Simulation summary

O at the asymmetric 52.2° grain boundary (3 -4 0)/(2 -11 10) (Σ75) in bcc Mo, lowest arrangement found, 5.37 solute atoms per nm²; GGA-PBEsol (remark: not checked against measurements; a lower structure may exist); average segregation energy per solute atom (reference: most stable site in bulk Mo, negative if bound) -2.71 eV